rev-vdW-DF2 on r²SCAN+rVV10 geometries predicts that a single Mn atom on unsupported monolayer hexagonal BN with one B vacancy at 2% equibiaxial tensile strain (remark: the same calculation in r2SCAN+rVV10 missed its lab check) has an energy relative to an adatom on the pristine sheet (at its deepest site) of -8.24 eV and an energy relative to an adatom on the pristine sheet (at the transition state for passing through) of -7.69 eV.

RPBE on rev-vdW-DF2 geometries predicts that one strontium atom on free-standing monolayer 1H-TaS₂ with one tantalum vacancy (remark: the same calculation in r2SCAN+rVV10 missed its lab check) has an energy relative to an adatom on the pristine sheet (at the transition state for passing through) of 0.23 eV.